RbCaAt3 (P6_3/mmc) by PET-MAD-S 1.6 (machine-learned potential) -> Hill shear modulus 4.92 GPa, E_Hill 12.73 GPa, stiffness matrix element C11 22.34 GPa, stiffness matrix element C12 5.90 GPa, stiffness matrix element C13 3.32 GPa, stiffness matrix element C33 22.34 GPa
Lu2Pt2Al (Immm), on the lattice of Lu2Ni2Al by GGA-PBEsol -> lowest optical phonon frequency at Γ (imaginary shown as negative) 97.52 1/cm
SnGe5Se5Te (P3m1), at p = 1 GPa by BEEF-vdW -> volume per atom 25.9 Å3/atom
MgPb2Sn2Se5 (magnesium lead tin selenide) (R3m) by optB86b-vdW (remark: doubtful: it includes the strain energy of another functional's geometry) -> ΔHf -0.65 eV per atom
Si3Al5 (Cmmm), same cell size and shape as Ga3Al5 by r²SCAN -> mean Si-site bond distance (CN = 12) 2.855 angstrom
Zn2HgSTe2 (Imm2) by Stillinger-Weber (force field) -> lowest optical phonon frequency at Γ (imaginary shown as negative) 56.96 1/cm
LiNbO2 (lithium niobium oxide) (P6_3/mmc), uniaxial [11-20] strain of -2% by r²SCANh -> calculated E_gap 2.25 eV
Sr2SnO4 (P21/m), at 4 GPa by r²SCAN (remark: without LO-TO splitting) -> highest phonon wavenumber at q = 0 (without LO–TO splitting) 732 1/cm